DFT results

Task: estimate the r²SCAN+rVV10 result for TiSc₃Rb₃Se₈ (R3̄m).
Answer: hole eff. mass (ab plane) 0.36 m_e and c-axis hole effective mass 10 m_e

Task: estimate the r²SCAN+U result for CrPbSbO₆ (P3̄1c).
Answer: hole eff. mass (ab plane) 4.8 m_e and c-axis hole effective mass 7.6 m_e

Task: estimate the r²SCAN+U result for Sr₂CoO₆H₆ (P2₁/c).
Answer: effective hole mass along a direction tilted 10° from the normal to the b–c plane 7.8 m_e, b-axis hole effective mass 10 m_e and hole band mass in a direction inclined at 10° to [001] 14 m_e

Q: What does r2SCAN meta-GGA give for SrHF (P4/nmm)?
A: The hole eff. mass (ab plane) is 1.1 m_e and the c-axis hole effective mass is 1.4 m_e.

Task: estimate the r2SCAN meta-GGA result for BaGeV2O8 (C2/m).
Answer: b-axis hole effective mass 1.2 m_e, hole effective mass at 8° from the a axis 4.2 m_e and m_h* (8° from c*) 18 m_e

Task: estimate the r²SCAN+rVV10 result for SnBaTl₂Se₄ (I4̄2m).
Answer: hole eff. mass (ab plane) 0.32 m_e and c-axis hole effective mass 0.88 m_e

Q: What does r2SCAN meta-GGA give for ZrSrN₂ (I4₁/amd)?
A: The hole eff. mass (ab plane) is 1.2 m_e and the c-axis hole effective mass is 0.53 m_e.

Task: estimate the r2SCAN meta-GGA result for CsK3Zn2H8 (P-3m1).
Answer: hole eff. mass (ab plane) 3.6 m_e and c-axis hole effective mass 4.0 m_e

Q: What does r²SCAN+U give for Fe₃Ba₂F₁₀ (P2₁/c)?
A: The b-axis hole effective mass is 14 m_e.

Task: estimate the r2SCAN meta-GGA result for Al₄MgO₇ (C2/c).
Answer: effective hole mass along a direction tilted 34° from the normal to the b–c plane 2.6 m_e, b-axis hole effective mass 6.6 m_e and hole band mass in a direction inclined at 34° to [001] 8.0 m_e

Q: What does r²SCAN+U+rVV10 give for CrSb₂F₁₂ (P1̄)?
A: The effective hole mass along a direction tilted 14° from the normal to the b–c plane is 12 m_e and the effective mass of holes at 13° to the b-axis is 25 m_e.

Task: estimate the r²SCAN+rVV10 result for ReNClF₅ (P2₁/m).
Answer: b-axis hole effective mass 3.5 m_e, hole mass along an axis tilted 12° from [101] 5.6 m_e and hole mass along an axis tilted 5° from [101̄] 11 m_e

Q: What does r2SCAN meta-GGA give for Cs2Ti(IO3)6 (R-3)?
A: The hole eff. mass (ab plane) is 5.7 m_e and the c-axis hole effective mass is 3.6 m_e.

Task: estimate the r²SCAN+rVV10 result for AgFr₅O₂Se (P4/mmm).
Answer: hole eff. mass (ab plane) 1.1 m_e

Q: What does r2SCAN meta-GGA give for ZrSrGeO₅ (C2/c)?
A: The c-axis hole effective mass is 0.38 m_e and the b-axis hole effective mass is 50 m_e.

Q: What does r2SCAN meta-GGA give for SrCaSi (P4/nmm)?
A: The hole eff. mass (ab plane) is 1.5 m_e and the c-axis hole effective mass is 2.4 m_e.

Task: estimate the r2SCAN meta-GGA result for GaTaP₂O₁₂S (Cc).
Answer: c-axis hole effective mass 3.5 m_e and b-axis hole effective mass 3.9 m_e

Task: estimate the r²SCAN+rVV10 result for MgMnGa4Se8 (P-4).
Answer: hole eff. mass (ab plane) 2.5 m_e and c-axis hole effective mass 3.7 m_e

Task: estimate the r²SCAN+rVV10 result for Hg₆Cs₂S₇ (P4₂nm).
Answer: hole eff. mass (ab plane) 3.6 m_e and c-axis hole effective mass 0.34 m_e

Q: What does r2SCAN meta-GGA give for BaTaO2N (P4/mmm)?
A: The hole eff. mass (ab plane) is 1.2 m_e and the c-axis hole effective mass is 0.16 m_e.

Task: estimate the r²SCAN+rVV10 result for YSbI₆ (C2).
Answer: effective hole mass along a direction tilted 5° from the normal to the b–c plane 0.81 m_e, hole band mass in a direction inclined at 5° to [001] 1.5 m_e and b-axis hole effective mass 1.9 m_e

Task: estimate the r2SCAN meta-GGA result for Dy₂TbK₃O₆ (C2/m).
Answer: m*_h,a 1.6 m_e, b-axis hole effective mass 1.6 m_e and effective mass of holes along c* 7.2 m_e

Q: What does r²SCAN+rVV10 give for C₉H₈N₄ (P4₂/n)?
A: The hole eff. mass (ab plane) is 8.2 m_e and the c-axis hole effective mass is 28 m_e.

Task: estimate the r²SCAN+rVV10 result for C₁₆H₂₂Cl₆F₂N₂Sn (P1̄).
Answer: effective hole mass along a direction tilted 20° from the normal to the b–c plane 5.2 m_e and hole mass along an axis tilted 15° from [11̄0] 13 m_e